Calculated properties

CaTi2SnO6 [Amm2] by r2SCAN meta-GGA -> m_pol (holes) 2.5 m0
SrPt2Zn9 [I4_1/amd] by r2SCAN meta-GGA -> Vzz at the Pt nucleus 14.3 ×10²¹ V/m², asymmetry parameter η of the Pt EFG tensor 0.55
melt-quenched amorphous Ta28.57O71.43, point defect Ag_i, mean over sites by HSE06 hybrid DFT (remark: this method missed its lab check; a learned potential made the glass; only 1 of 6 sites gave a value) -> ε_vert(+3→+2) − E_VBM 1.70 eV, vertical charge transition level below the CBM, charge +3 to +2 3.17 eV
Ti3NiIr2In2Al [Amm2] by r2SCAN meta-GGA -> Vzz at the Ir nucleus 24.1 ×10²¹ V/m², asymmetry parameter η of the Ir EFG tensor 0.57
In7Sn [Fm-3m] by r2SCAN meta-GGA -> energy of the lowest-lying plasmon 11.32 eV
Ca2MoO5 [C2] by r2SCAN meta-GGA -> square root of the per-axis mean-square displacement (MSD) of Ca at 0 K 0.048 Å, square root of the per-axis mean-square displacement (MSD) of Mo at 0 K 0.035 Å, square root of the per-axis mean-square displacement (MSD) of O at 0 K 0.061 Å
R-3m Bi2Te2S(0001) on R-3 Zn2SiO4(21-31) by r2SCAN+rVV10 with HSE06 band edges (remark: this method missed its lab check) -> conduction-band offset (film minus the substrate) -2.79 eV
Ni3AgO [Pm-3m] by r2SCAN + spin-orbit coupling -> magnetocrystalline anisotropy K 0.41 MJ/m³, E_MAE 0.048 meV per magnetic atom
AgCu2PSe4 [I-42m] by GW (G₀W₀@r2SCAN) -> computed Eg (direct) 1.15 eV, computed Eg (with SOC) 1.12 eV, computed Eg^dir (with SOC) 1.12 eV
RbVO3 [Pbcm], mobile holes (h⁺) by HSE06 + spin-orbit coupling (remark: The holes are so heavy that they may hop rather than move in bands, which the calculation assumes) -> Seebeck coefficient at 900 K and a carrier concentration of 1e+18 cm⁻³ 886 μV/K, Seebeck coefficient at 900 K and a carrier concentration of 1e+19 cm⁻³ 688 μV/K, Seebeck coefficient at 900 K and a carrier concentration of 1e+20 cm⁻³ 489 μV/K, Seebeck coefficient at 900 K and a carrier concentration of 1e+21 cm⁻³ 291 μV/K
KAu(SeO4)2 [C2/m] by r2SCAN meta-GGA -> magnitude of the Au quadrupole coupling constant 70.3 MHz, position of the highest-frequency peak in the gold NQR spectrum 36.1 MHz
CaAuSi [P6_3/mmc] by r2SCAN meta-GGA -> magnitude of the Au quadrupole coupling constant 453 MHz, position of the highest-frequency peak in the gold NQR spectrum 226 MHz
spinel ZnFe2O4 [Fd-3m] by B3LYP -> cell parameter a 8.513 Å; vs measured: a = 8.441 Å (spinel, X-ray powder diffraction)
CsAu(NH3) [C2/c] by HSE06 + spin-orbit coupling -> Seebeck coefficient α without doping (second most conductive axis, T = 600 K) -41 μV/K
Fm-3m PbS(100) on R-3 CaPdF6(11-20) by r2SCAN+rVV10 with HSE06 band edges (remark: this method missed its lab check) -> conduction-band offset (film minus the substrate) -0.20 eV
SrGeWO6 [P312] by r2SCAN meta-GGA -> square root of the per-axis mean-square displacement (MSD) of Sr at 0 K 0.043 Å, square root of the per-axis mean-square displacement (MSD) of Ge at 0 K 0.037 Å, square root of the per-axis mean-square displacement (MSD) of W at 0 K 0.031 Å, square root of the per-axis mean-square displacement (MSD) of O at 0 K 0.056 Å